Simulation summary

r²SCAN predicts that the (010) surface of AlNi2P (P2_1/c) (13.6 Å film) has a surface energy of 1.54 J/m2. HSE12s gives the (11-20) surface of FrLuSe2 (R-3m) (6.2 Å film) an ionization energy of 4.25 eV. r²SCAN predicts that an Al atom occupying a Si lattice site (Al_Si) in Ge8SiSn3 (P3m1) (1 in 4) has a lattice constant a of 4.141 Å, a lattice constant c of 20.66 Å, a mean distance from the doped site to its 4 nearest neighbours of 2.499 Å and a change in volume per atom of 0.133 %. HSE06 predicts that Co2P (Cm) has a net spin moment of the cell of 17 μB and a largest spin moment on one atom of 1.839 μB. PBEsol predicts that CdK2S4Sn (I-4) has a calculated smallest direct gap of 1.826 eV. rev-vdW-DF2 gives Al4SeSi4Te3 (Pm) a volume of 26.4 Å³/atom. r²SCAN predicts that a P atom occupying a S lattice site (P_S) (next to 1 Cr and 2 In) in a sheet of CrInS3 (1 in 12) (remark: doubtful) has a work function of 6.18 eV. BEEF-vdW predicts that C substituting for Si (site 9 of 10) in SnGeSi10 (P3m1) (1 in 40) (remark: doubtful: it includes the strain energy of another functional's geometry) has a substitution energy of 2.20 eV.